compound & space group & theory & result \\
\hline
Ir$_{5}$Th$_{2}$B$_{4}$ & Fmmm & r2SCAN & volume per atom 14.3 Å3/atom \\
IrFe$_{2}$Si & P$\bar{4}$3m & r2SCAN & mass per unit volume 11.41 g cm⁻³; formation energy ΔE$_{cp}$ relative to the most competing phases 10 meV atom⁻¹; energy of cohesion 5.67 eV atom⁻¹; density of states at the Fermi energy 0.25 per eV per atom \\
PdRhF6 & R-3 & r2SCAN & heat of formation -1.63 eV atom⁻¹ \\
Cr$_{2}$FeSe$_{4}$ & C2/m & r2SCAN+rVV10 & volume per atom 19.1 Å3/atom \\
LaOBr & P4/nmm & r2SCAN & heat of formation -3.29 eV atom⁻¹ \\
MgLi$_{2}$S$_{2}$ & Pmn2$_{1}$ & r2SCAN & mass per unit volume 1.84 g cm⁻³; energy of cohesion 3.71 eV atom⁻¹ \\
VNbF$_{6}$ & P6$_{3}$/mmc & r2SCAN+U & computed minimum direct band gap 0.88 eV \\
EuBrCl & Pnma & r2SCAN+rVV10 & computed minimum direct band gap 1.16 eV \\